First-principles data

formula & space group & system & theory & result \\
\hline
B2 AuZn & - & P = 5 GPa & DFT (PBEsol) & density of electronic states g(E) within roughly 0.2 eV on either side of the Fermi level 0.234 states/eV per atom; mean carrier speed at the Fermi energy 14.58 10⁵ m/s; direction-averaged Drude plasma frequency 9.590 eV; orientation-averaged ρλ product 8.024 10⁻¹⁶ Ω m² \\
TiAg & P$\bar{3}$m1 & - & DFT-LDA & density of electronic states g(E) within roughly 0.2 eV on either side of the Fermi level 0.847 states/eV per atom; mean carrier speed at the Fermi energy 2.522 10⁵ m/s \\